Calculated properties

Calculations on BiSbSe3 [P21/m, No. 11] with PET-OMAD-S (machine-learned potential) (remark: without LO-TO splitting) yield a highest-frequency Γ mode without LO–TO splitting of 194 cm-1. With PET-OMat-S (machine-learned potential), we obtain for YIr3B2 [P6/mmm] (remark: without LO-TO splitting) a highest-frequency Γ mode without LO–TO splitting of 634 cm-1.